Computed values

K$_2$Li$_2$PbO$_4$ (No. 12)
functional: DFT (r2SCAN)
lattice constant a: 12.14 Å
lattice parameter b: 3.377 Å
unit-cell edge length c: 6.301 Å

Mg$_2$Hg$_3$S$_4$Se (No. 119)
functional: hybrid DFT (HSE06)
lattice constant a: 4.162 Å
unit-cell edge length c: 29.28 Å
mass density: 5.616 g/cm3
average nearest-neighbour interatomic distance: 2.525 Å
avg. distance from S to its 4 NNs: 2.540 Å

PtAu$_{11}$Zn$_4$ (No. 160)
functional: DFT (r2SCAN)
lattice constant a: 5.856 Å
unit-cell edge length c: 26.83 Å

SrTaNO2 (P4mm)
functional: DFT (r2SCAN)
lattice constant a: 3.972 Å
unit-cell edge length c: 4.274 Å

MgIrRhAl (No. 216)
functional: DFT (r2SCAN)
lattice constant a: 6.051 Å
mass density: 10.38 g/cm3
average nearest-neighbour interatomic distance: 2.620 Å
avg. distance from Mg to its 8 NNs: 2.620 Å

BaHgSnS$_4$ (No. 40), point defect Ga$_{Sn}$, 1-in-4 replacement
functional: DFT (r2SCAN)
lattice constant a: 10.85 Å
lattice parameter b: 10.88 Å
unit-cell edge length c: 6.682 Å
avg. dopant–NN distance (4 neighbors): 2.288 Å
ΔV$_{atom}$/V$_{atom}$: -1.552 %

Hf$_4$CoAg (No. 123), point defect Cd$_{Ag}$, 1-in-4 replacement
functional: DFT (r2SCAN)
lattice constant a: 3.180 Å
unit-cell edge length c: 11.44 Å
avg. dopant–NN distance (12 neighbors): 3.089 Å
ΔV$_{atom}$/V$_{atom}$: 0.836 %

NiCu$_2$O$_4$ (No. 70), point defect Co$_{Ni}$, 1-in-4 replacement
functional: DFT (r2SCAN)
lattice constant a: 7.762 Å
lattice parameter b: 7.769 Å
unit-cell edge length c: 9.856 Å
avg. dopant–NN distance (4 neighbors): 1.832 Å
ΔV$_{atom}$/V$_{atom}$: 0.322 %

wolframite-type ScTaO$_4$ (No. 13), point defect Ru$_{Sc}$, 1-in-4 replacement
functional: hybrid DFT (HSE06)
lattice constant a: 4.762 Å
lattice parameter b: 5.677 Å
unit-cell edge length c: 5.104 Å
avg. dopant–NN distance (6 neighbors): 2.060 Å
ΔV$_{atom}$/V$_{atom}$: -1.014 %

Sr$_2$Rh$_4$ZnGa$_3$ (No. 21)
functional: DFT (r2SCAN)
lattice constant a: 6.162 Å
lattice parameter b: 6.168 Å
unit-cell edge length c: 9.958 Å

CaZrMn$_4$Si$_4$ (No. 123), point defect Al$_{Si}$ (site 2 of 2), 1-in-16 replacement
functional: DFT (PBEsol)
lattice constant a: 3.783 Å
unit-cell edge length c: 10.36 Å
avg. dopant–NN distance (5 neighbors): 2.450 Å
ΔV$_{atom}$/V$_{atom}$: 0.840 %

LuPd$_4$ (No. 87)
functional: DFT (r2SCAN)
lattice constant a: 6.343 Å
unit-cell edge length c: 4.083 Å
mass density: 12.14 g/cm3
average nearest-neighbour interatomic distance: 2.775 Å
avg. distance from Pd to its 12 NNs: 2.851 Å

WMoGe$_4$, (110) thin film, thickness: approx. 9 Å
functional: DFT (PBEsol)
lattice constant a: 4.667 Å
lattice parameter b: 8.194 Å
average nearest-neighbour interatomic distance: 2.583 Å
out-of-plane distance between the outermost atoms: 7.231 Å

Lu$_4$NiGa$_{12}$ (No. 229), point defect Zr$_{Lu}$, 1-in-8 replacement
functional: DFT (r2SCAN)
lattice constant a: 8.372 Å
avg. dopant–NN distance (12 neighbors): 2.952 Å
ΔV$_{atom}$/V$_{atom}$: -0.635 %

Mn$_2$CoAl (No. 216), point defect Cu$_{Co}$, doped with 25% copper
functional: DFT (r2SCAN)
lattice constant a: 5.986 Å
avg. dopant–NN distance (8 neighbors): 2.632 Å
ΔV$_{atom}$/V$_{atom}$: 4.109 %

AlPSSe$_3$ (No. 1), point defect Br$_{S}$, 1-in-8 replacement
functional: hybrid DFT (HSE06)
lattice constant a: 5.909 Å
lattice parameter b: 5.924 Å
unit-cell edge length c: 6.191 Å
avg. dopant–NN distance (2 neighbors): 2.634 Å
ΔV$_{atom}$/V$_{atom}$: 1.756 %

Ag$_9$ZnAl$_2$ (No. 123), point defect Pd$_{Ag}$ (site 3 of 4), 1-in-18 replacement
functional: DFT (r2SCAN)
remark: doubtful: the k-mesh, or the interpolation on it, may be too coarse
lattice constant a: 4.002 Å
unit-cell edge length c: 12.32 Å

L12 TaCo$_3$ (No. 221), point defect Sr$_{Ta}$, 1-in-8 replacement
functional: DFT (r2SCAN)
lattice constant a: 3.630 Å
avg. dopant–NN distance (12 neighbors): 2.671 Å
ΔV$_{atom}$/V$_{atom}$: 2.524 %

Co$_2$Ni$_3$ (No. 139)
functional: DFT (PBEsol)
lattice constant a: 2.436 Å
unit-cell edge length c: 17.52 Å
mass density: 9.389 g/cm3
average nearest-neighbour interatomic distance: 2.436 Å
closest atom–atom distance: 2.435 Å
measured: Co0.4Ni0.6 (alloy, Fm-3m): density 9 g/cm³ (film, electrodeposited)

MnRuIrGa (No. 160)
functional: DFT (PBEsol)
lattice constant a: 4.214 Å
unit-cell edge length c: 10.32 Å

Cd$_2$Zn$_3$S$_5$ (No. 8), point defect Al$_{Cd}$ (site 2 of 2), 1-in-6 replacement
functional: DFT (r2SCAN)
lattice constant a: 13.10 Å
lattice parameter b: 3.933 Å
unit-cell edge length c: 9.657 Å
avg. dopant–NN distance (4 neighbors): 2.292 Å
ΔV$_{atom}$/V$_{atom}$: -0.124 %

TiS3 (P21/m), Hf substituting for Ti, 1 in 8
functional: r²SCAN+D3(BJ)
lattice constant a: 4.992 Å
lattice parameter b: 3.423 Å
unit-cell edge length c: 8.795 Å
avg. dopant–NN distance (8 neighbors): 2.590 Å
ΔV$_{atom}$/V$_{atom}$: 1.425 %

ScHfMn$_4$ (No. 216)
functional: DFT (PBEsol)
lattice constant a: 6.861 Å

RuAl$_2$ (No. 139), point defect Nb$_{Al}$, 1-in-18 replacement
functional: DFT (r2SCAN)
lattice constant a: 3.098 Å
unit-cell edge length c: 8.756 Å
avg. dopant–NN distance (14 neighbors): 2.841 Å
ΔV$_{atom}$/V$_{atom}$: 2.102 %